According to MGGAC, FeNi3S4 in P-43m (remark: doubtful) has a net magnetic moment of 0.00 μB/atom.